Simulation summary

a Si dangling bond (backed by two N and one O) with added S near the interface of SiO2 on Si3N4, 0.7 Å into the amorphous Si3N4 from interface 2 / HISS (remark: one site in one model; shallow levels aren't counted; a lower structure may be missing; the passivant also bonds to other atoms; a nearby site is lower; a lower state of another sort isn't counted) / q(EF = E_VBM), a-Si3N4 1 e / stable charge state at the CBM of amorphous Si3N4 -1 e